DFT results

With r²SCAN + Landauer transport, we obtain for S solute at the (10-12)[1-210] STGB in hcp Ru (substituting for Ru, 2.92 solute atoms per nm²) (remark: this method missed its lab check on pure metals' clean boundaries; may not be converged) an increase in resistance-area product over the clean boundary of 0.080 fΩ m², an area-specific resistance of 0.625 fΩ m², an electron reflection coefficient R (mean) of 52.1 % and a Landauer conductance divided by cross-sectional area of 0.8337 ×10¹⁵ S/m². With LAK + Landauer transport, we obtain for the Ni-on-Al substitutional defect at a CsCl-type NiAl Σ5 (210)[001] symmetric tilt CSL boundary (2.73 solute atoms per nm²) (remark: the same calculation in r2SCAN missed its lab check on pure metals' clean boundaries; may not be converged) an increase in resistance-area product over the clean boundary of 0.181 fΩ m², an area-specific resistance of 1.03 fΩ m², an electron reflection coefficient R (mean) of 51.1 % and a Landauer conductance divided by cross-sectional area of 0.4951 ×10¹⁵ S/m². Calculations on aluminum at a Σ5 coincidence-site-lattice symmetric tilt boundary in fcc Cu, (310) plane and [001] tilt axis (substituting for Cu, 2.47 solute atoms per nm²) with r²SCAN + Landauer transport (remark: this method missed its lab check on pure metals' clean boundaries; the functionals differ widely on the added resistance; may not be converged) yield an increase in resistance-area product over the clean boundary of -0.001 fΩ m², an area-specific resistance of 0.151 fΩ m², an electron reflection coefficient R (mean) of 14.8 % and a Landauer conductance divided by cross-sectional area of 0.9758 ×10¹⁵ S/m². With LAK + Landauer transport, we obtain for interstitial C at a high-Σ asymmetric grain boundary in bcc Mo (Σ75, (3 -4 0)/(2 -11 10), 52.2°) (site ranked 26 of 140 from the most stable by a learned potential, 0.67 solute atoms per nm²) (remark: the same calculation in r2SCAN missed its lab check on pure metals' clean boundaries) an increase in resistance-area product over the clean boundary of 0.012 fΩ m², an area-specific resistance of 1.01 fΩ m², a mean electron reflection probability for incidence from the (3 -4 0) grain of 53.8 %, a mean electron reflection probability for incidence from the (2 -11 10) grain of 53.1 % and a Landauer conductance divided by cross-sectional area of 0.5288 ×10¹⁵ S/m². Calculations on W at the Σ5 (310)[001] symmetric tilt grain boundary in fcc Ir (substituting for Ir, 4.28 solute atoms per nm²) with LAK + Landauer transport (remark: the same calculation in r2SCAN missed its lab check on pure metals' clean boundaries; may not be converged) yield an increase in resistance-area product over the clean boundary of 0.193 fΩ m², an area-specific resistance of 1.01 fΩ m², an electron reflection coefficient R (mean) of 67.1 % and a Landauer conductance divided by cross-sectional area of 0.6629 ×10¹⁵ S/m². Calculations on Sc substituting for Al at the asymmetric 35.4° grain boundary (1 -4 1)/(-11 -4 5) (Σ27) in L12 Al3Sc (lowest arrangement found, 3.76 antisite atoms per nm²) with PBEsol + Landauer transport (remark: the same calculation in r2SCAN missed its lab check on pure metals' clean boundaries; includes any change in the boundary's own structure) yield an increase in resistance-area product over the clean boundary of 0.33 fΩ m². Calculations on sulfur at the symmetric [1-10] tilt boundary Σ3 (112) of fcc rhodium (interstitial, 1.41 solute atoms per nm²) with r²SCAN + Landauer transport (remark: this method missed its lab check on pure metals' clean boundaries; may not be converged) yield an increase in resistance-area product over the clean boundary of -0.006 fΩ m², an area-specific resistance of 0.362 fΩ m², an electron reflection coefficient R (mean) of 45.5 % and a Landauer conductance divided by cross-sectional area of 1.259 ×10¹⁵ S/m². Calculations on Al substituting for Cu at the asymmetric 37° grain boundary (-4 -3 5)/(-1 0 1) in θ-CuAl2 (lowest arrangement found, 6.94 antisite atoms per nm²) with PBEsol + Landauer transport (remark: the same calculation in r2SCAN missed its lab check on pure metals' clean boundaries; includes any change in the boundary's own structure; a lower structure may exist; may not be converged) yield an increase in resistance-area product over the clean boundary of 0.006 fΩ m². Calculations on interstitial C at the Σ75 (3 -4 0)/(2 -11 10) 52.2° asymmetric grain boundary in CsCl-type RuAl (site ranked 2 of 125 from the most stable by a learned potential, 0.75 solute atoms per nm²) with r²SCAN + Landauer transport (remark: this method missed its lab check on pure metals' clean boundaries) yield an increase in resistance-area product over the clean boundary of 0.115 fΩ m², an area-specific resistance of 1.46 fΩ m², a mean electron reflection probability for incidence from the (3 -4 0) grain of 66.4 %, a mean electron reflection probability for incidence from the (2 -11 10) grain of 66.5 % and a Landauer conductance divided by cross-sectional area of 0.4564 ×10¹⁵ S/m². With r²SCAN + Landauer transport, we obtain for Al substituting for Mo at the (112)[1-10] symmetric tilt grain boundary in C11b MoSi2 (1.22 solute atoms per nm²) (remark: this method missed its lab check on pure metals' clean boundaries; may not be converged; sensitive to the cell, as the crystal has few channels) an increase in resistance-area product over the clean boundary of -5.5 fΩ m², an area-specific resistance of 9.38 fΩ m², an electron reflection coefficient R (mean) of 54.9 % and a Landauer conductance divided by cross-sectional area of 0.05853 ×10¹⁵ S/m². Calculations on substitutional Zn (on Si) at the (011) twin interface in Strukturbericht C54 TiSi2 (0.88 solute atoms per nm², with a the shortest axis and c the longest) with LAK + Landauer transport (remark: the same calculation in r2SCAN missed its lab check on pure metals' clean boundaries; may not be converged) yield an increase in resistance-area product over the clean boundary of 0.139 fΩ m², an area-specific resistance of 0.953 fΩ m², an electron reflection coefficient R (mean) of 37.0 % and a Landauer conductance divided by cross-sectional area of 0.3878 ×10¹⁵ S/m².